Calculated properties

[r2SCAN+rVV10] short-circuited metal-insulator-metal stack of hexagonal wurtzite AlN(0001) with SrO-terminated SrIrO3(001) on both sides, 8 cation planes thick, cubic perovskite SrIrO3 strained to fit the film, abrupt single-domain model, at the interface that the polarization points toward (remark: not checked against measurements; an electrode reconstructed): distance from the film's outermost cations to the electrode's first plane = 2.64 Å, buckling of the electrode's first plane = 2.12 Å, Bader charge of the nearer half of the electrode = -6.13 e/nm², mean Bader charge of the film's outermost N = -2.39 e, greatest height of the film's N beyond its outermost cations = -0.34 Å
[r2SCAN+rVV10] a shorted capacitor of wurtzite Al0.67Sc0.33N (0001) between W(110) electrodes, 8 cation planes thick, ordered alloy with zigzag chains of the rarer cation, bcc W strained to fit the film, abrupt single-domain model, at the interface that the polarization points away from (remark: not checked against measurements): distance from the film's outermost cations to the electrode's first plane = 2.57 Å, buckling of the electrode's first plane = 0.25 Å, Bader charge of the nearer half of the electrode = 3.34 e/nm², mean Bader charge of the film's outermost N = -2.01 e, greatest height of the film's N beyond its outermost cations = 0.91 Å
[r2SCAN+rVV10] MFM capacitor at V = 0 (film: Pca21 Hf0.5Zr0.5O2 (001), both electrodes: MoN (0001) with N termination), 8 cation planes thick, ordered alloy, NiAs-type MoN strained to fit the film, abrupt single-domain model, polarization counted from cubic fluorite, at the interface that the polarization points toward (remark: not checked against measurements; the electrode is strained by up to 8.1%; an electrode reconstructed): distance from the film's outermost cations to the electrode's first plane = 1.90 Å, buckling of the electrode's first plane = 0.13 Å, Bader charge of the nearer half of the electrode = -4.51 e/nm², mean Bader charge of the film's outermost O = -1.05 e, greatest height of the film's O beyond its outermost cations = 0.54 Å
[r2SCAN+rVV10] metal-ferroelectric-metal stack of (001)-oriented P4mm BaTiO3 and V(001) electrodes at zero bias, 17 cation planes thick, ending in TiO2, bcc V strained to fit the film, abrupt single-domain model, at the interface that the polarization points toward (remark: not checked against measurements; the electrode is strained by up to 5.9%): distance from the film's outermost cations to the electrode's first plane = 1.93 Å, buckling of the electrode's first plane = 0.00 Å, Bader charge of the nearer half of the electrode = 3.64 e/nm², mean Bader charge of the film's outermost O = -1.30 e, greatest height of the film's O beyond its outermost cations = 0.00 Å